With HSEsol, we obtain for Fe1 Ni4 Pt4 Ru1 in P4mm ((110) biaxial strain, ε = +1.5%) a density of states within about 0.2 eV of the Fermi level of 0.423 states/eV per atom, a spin polarisation near the Fermi level of -21.95 % and a largest spin moment on one atom of 3.421 μB.
Calculations on InCoF6 in R-3 with rMS-RPBEl (remark: doubtful: the average over energy may be far from the value at the Fermi level itself, and can even change the other way) yield a density of states within about 0.2 eV of the Fermi level of 0.642 states/eV per atom.
Calculations on Co1 Cu3 Fe2 in Pm (under 4 GPa) with PBEsol yield a density of states within about 0.2 eV of the Fermi level of 0.833 states/eV per atom, a spin polarisation near the Fermi level of -51.04 % and a largest spin moment on one atom of 2.363 μB.
Calculations on As2 B2 Ga1 Sb1 in Imm2 ((100) biaxial strain, ε = +1%) with PBEsol yield a density of states within about 0.2 eV of the Fermi level of 0.198 states/eV per atom, an energy relative to the unstrained cell of 2.629 meV/atom and a mean in-plane stress, positive in tension of 2.274 GPa.
Calculations on Cr2 N1 in P4_2/mnm with MS-B86bl yield a density of states within about 0.2 eV of the Fermi level of 1.122 states/eV per atom and an energy relative to the P-31m structure of 69.29 meV/atom.
Calculations on Al1 B2 Ru2 in Cmmm with PBEsol+SOC yield a density of states within about 0.2 eV of the Fermi level of 0.334 states/eV per atom.
Calculations on Sr4Pd3Sn in Pmm2 (on the lattice of Sr4Ag3Sn) with r²SCAN yield a density of states within about 0.2 eV of the Fermi level of 0.484 states/eV per atom.
Calculations on Ba1 N2 Zr1 in R-3m with r²SCAN yield a density of states within about 0.2 eV of the Fermi level of 0.077 states/eV per atom.
With PBEsol+SOC, we obtain for CoCu2In3 in P-3m1 a density of states within about 0.2 eV of the Fermi level of 0.371 states/eV per atom.
With SOGGA, we obtain for Cu3PTe4 in I-42m a density of states within about 0.2 eV of the Fermi level of 0.197 states/eV per atom.
With MVS, we obtain for Cu4AgAl in C2/m a density of states within about 0.2 eV of the Fermi level of 0.281 states/eV per atom.
With BEEF-vdW, we obtain for Cu3 In1 O6 in Cmmm a density of states within about 0.2 eV of the Fermi level of 0.616 states/eV per atom, a spin polarisation near the Fermi level of -1.01 % and a largest spin moment on one atom of 0.444 μB.